ordered InSBr0.5I0.5 (Cm) by r2SCAN+D3(BJ) → conduction-band effective mass 0.26 m_e
K2PbF2Cl2 (I4/mmm) by r2SCAN+rVV10+SOC → conduction-band effective mass 0.65 m_e
In2Al4P3Sb3 (P3m1) by DFT-r2SCAN → conduction-band effective mass 0.12 m_e
Sr2MgS3 (P-3m1) by mBEEF → conduction-band effective mass 0.47 m_e
Sr3CdC4N8 (R-3m) by DFT-r2SCAN (remark: doubtful) → conduction-band effective mass 0.65 m_e
Na2AcYTe4 (P2/m) by DFT-r2SCAN (remark: doubtful) → conduction-band effective mass 0.48 m_e
BeCu2GeS4 (I-42m) by DFT-HSE06 → conduction-band effective mass 0.40 m_e
Cs2NaRhCl6 (P-3m1) by DFT-r2SCAN (remark: doubtful) → conduction-band effective mass 1.83 m_e